crystal & symmetry & functional & Na-site bond length averaged over the 4 nearest neighbours [Å] \\
\hline
monoclinic Ca1 Cl4 Na2 & C2/m & DFT (r2SCAN) & 2.739 \\